First-principles data

MgMn6Ga3As3 (space group P-6m2), (0001) biaxial strain, ε = +2.4% | DFT-PBE | a: 5.254 angstrom | unit-cell edge length c: 8.218 angstrom | ρ: 6.658 g/cc | average nearest-neighbor distance: 2.570 angstrom | minimum first-shell distance around Mn: 2.535 angstrom | distance from Mn to its farthest first-shell neighbor: 2.701 angstrom
In6PAs3Sb2 (space group P3m1), -2.4% biaxial strain in the (0001) plane | DFT-PBE | a: 3.967 angstrom | unit-cell edge length c: 21.63 angstrom | ρ: 6.695 g/cc | average nearest-neighbor distance: 2.842 angstrom | relative change in the (0001) interplanar spacing: 2.716 %